Simulation summary

compound & symmetry & case & theory & remark & result \\
\hline
Ca$_3$P$_2$ & No. 206 & - & HSE & - & computed band gap 2.58 eV \\
Y3CoSi3I & R3m & - & r²SCAN & - & density 5.06 g/cm³; energy above competing phases 207 meV/atom; cohesive energy 4.83 eV/atom; states at Fermi level 0.45 per eV per atom \\
PON (001) surface & No. 24 & - & r²SCAN & - & surface energy 1.42 J/m2 \\
Ti$_5$ScN$_4$ & No. 12 & - & r²SCAN & - & formation energy -1.64 eV/atom \\
Cs$_2$SH$_2$Se & No. 84 & - & r2SCAN+rVV10 & - & density 3.96 g/cm³; energy above competing phases 3 meV/atom; cohesive energy 2.93 eV/atom \\
Co$_4$LaB & No. 191 & compare: mixture & PBEsol against the same mixture relaxed again & - & energy in PBEsol above the mixture of its competing phases 10 meV per atom \\
RbZrTi4NbSi10As2 & Pmmn & - & r²SCAN & - & density 4.57 g/cm³; energy above competing phases 53 meV/atom; cohesive energy 5.01 eV/atom; states at Fermi level 0.24 per eV per atom \\
Hf$_2$Al$_2$ZnY$_2$CaO$_{12}$ & No. 122 & - & HSEsol & - & computed band gap 6.08 eV \\
Ca2Zr4C3O3 & P21/m & - & r²SCAN & - & magnetic moment 0.00 μB/atom \\
Ta2In2C & P-3m1 & - & r²SCAN & - & density 11.56 g/cm³; cohesive energy 5.90 eV/atom; states at Fermi level 0.586 per eV per atom \\
Th$_2$SrN$_3$F & No. 166 & - & r2SCAN+rVV10 & - & magnetic moment 0.00 μB/atom \\
Ca$_3$SrN$_2$F$_2$ (10-116) surface & No. 166 & - & r²SCAN & - & semilocal electron affinity 0.61 eV; semilocal ionisation energy 2.77 eV \\
Ti$_2$HfO$_6$ & No. 12 & - & r²SCAN & - & computed least direct gap 3.80 eV \\
IrBa$_3$O$_6$ & No. 14 & - & HSE & - & computed least direct gap 1.88 eV \\
AlIn$_4$As$_5$ & No. 5 & - & HSE & - & computed least direct gap 0.76 eV; computed band gap with spin-orbit coupling 0.66 eV; density 5.25 g/cm³; energy above competing phases 7 meV/atom \\
Mg$_2$SbI & No. 122 & - & HSE & - & computed least direct gap 2.44 eV \\
HfZr11Si6 & Fmm2 & - & r²SCAN & - & bulk modulus 133 GPa \\
CuBe3 & R3m & (0001) surface & r²SCAN & - & adsorption energy of whole H2O in r2SCAN -0.66 eV \\
Hf4SiN3 & P63/mmc & - & r2SCAN, harmonic & - & lowest optical phonon at Γ (negative if imaginary) by r2SCAN 43 cm⁻¹; highest phonon at Γ without the LO shift by r2SCAN 537 cm⁻¹; lowest phonon among the waves that double the cell (negative if imaginary) by r2SCAN 25 cm⁻¹; most imaginary phonon (negative, or 0 if there is none) by r2SCAN 0 cm⁻¹; top of the phonon spectrum by r2SCAN 558 cm⁻¹; mean phonon frequency by r2SCAN 284 cm⁻¹ \\
CsBaSiTe3 & C2/m & (001) surface & r²SCAN & - & ionization potential 2.97 eV \\
GaOsMo$_5$Si (001) surface & No. 99 & - & r²SCAN & on the Si side of (001), with the saddle 0.81 eV below the gas & barrier to splitting gaseous H2O in r2SCAN 0.00 eV \\
Pr2CuGe6 & C2/m & - & r²SCAN & - & formation energy -0.54 eV/atom \\
CdCu$_2$Ge$_3$S$_8$ & No. 5 & - & HSE & - & computed band gap 1.58 eV \\
KV3O8 & P21/m & (001) surface & r2SCAN+rVV10 & - & surface energy 0.30 J/m2 \\